According to RPBE//rev-vdW-DF2, the reaction (EtCp)* → cyclo[C(CHCH3)CHCHCHCH]* + H* on Si-terminated NiSi2(111) (remark: not checked against measurements) has a reaction energy relative to isolated adsorbed species, without coadsorbate interactions of -0.09 eV.

According to DFT-r2SCAN, an O atom (bonded to 1 In and 2 Ga; 1.80 Å from the defect) at interstitial H (charge +1; as a hydroxyl; nearest metals In at 2.3 Å, Ga at 2.4 Å, In at 2.5 Å, Ga at 2.6 Å and Ga at 2.9 Å) in InGaZnO4 (amorphous) (remark: not checked against measurements; a learned potential made the glass; without the cell's charged background, about 0.2 eV higher per unit of positive charge; with the core hole its sign may differ) has an initial-state O 1s core-level shift (CLS) from the mean O binding energy in the defect-free film of 0.16 eV and an initial-state O 1s core-level shift (CLS) from the same atom's binding energy in the pristine structure of 0.36 eV.

At the r²SCAN+rVV10 level, Hf0.5Zr0.5O2:Y,Sc (P21/c monoclinic), Y on 3.12% and Sc on 3.12% of cation sites, compensating vacancies on 1.56% of O sites (stress-free, one quasi-random Hf15Zr15YScO63 cell) shows a Born effective charge Z* of Y (average) of 3.95 e, a Born effective charge Z* of Hf (average) of 5.15 e, a Born effective charge Z* of Zr (average) of 5.23 e, a Born effective charge Z* of Sc (average) of 3.80 e and a Born effective charge Z* of O (average) of -2.59 e.

At the DFT-PBEsol level, interstitial Au (Au_i) diffusion in zinc-blende Si0.5Ge0.5 (an ordered alloy, path: the lowest for long-range travel, charge -1) (remark: a rival form or path lies close; not checked against measurements) shows a ΔP_min, lowest principal value of the transition-state elastic dipole tensor less the orientational average of the ground-state one (P > 0 for expansion) of -10.5 eV, an intermediate principal value of the saddle-point elastic dipole tensor relative to the orientation-averaged ground state (positive = expansive) of 5.4 eV and a largest principal value of the saddle-point elastic dipole tensor relative to the orientationally averaged ground-state dipole tensor (positive for lattice expansion) of 5.4 eV.

According to r²SCAN ΔSCF, a Ga self-interstitial in GaAs (charge +1, atom: Ga with 4 Ga at 2.64 Å and 6 As at 2.88 Å, part of the defect) (remark: such values missed their lab check, which had only other elements; one k-point can split like atoms by about 0.3 eV) has an EB(Ga 2p) − EB(Ga 2p, perfect crystal) of 0.10 eV, an initial-state component of the gallium 2p XPS chemical shift, referenced to the defect-free host of 0.10 eV and a final-state contribution to the Ga 2p core-level shift relative to the perfect crystal of 0.00 eV.

At the rev-vdW-DF2 level, atomic iridium on the Ir(111) surface precovered with iodine at 3.9 atoms/nm² (1.03 nm² cell) shows a shortest bond between an Ir atom of the adsorbate and an Ir atom of the surface of 2.50 angstrom.

According to scalar-relativistic ωB97M-V, an isolated neutral Ag–Hg atom pair (lowest electronic state found, relative to the separate atoms) (remark: not checked against measurements) has a pair potential V(r) at r = 1.5 Å of 38.73 eV, a pair potential V(r) at r = 1.6 Å of 25.19 eV, a pair potential V(r) at r = 1.8 Å of 10.35 eV, a pair potential V(r) at r = 2 Å of 3.953 eV, a pair potential V(r) at r = 2.2 Å of 1.260 eV and a pair potential V(r) at r = 2.4 Å of 0.187 eV.

At the transition-state theory with Eckart tunneling on ωB97M-V//ωB97X-D3(BJ) level, TaF5 + BCl3 → TaClF4 + BCl2F (gas-phase ligand exchange) (remark: not checked against measurements; overstated, as the saddle lies below the reactants) shows a log10 of the bimolecular rate constant in cm³/(molecule·s) at 100 °C (high-pressure limit) of -10.8, a log10 of the bimolecular rate constant in cm³/(molecule·s) at 200 °C (high-pressure limit) of -11.6, a log10 of the bimolecular rate constant in cm³/(molecule·s) at 300 °C (high-pressure limit) of -12.1 and a log10 of the bimolecular rate constant in cm³/(molecule·s) at 400 °C (high-pressure limit) of -12.4.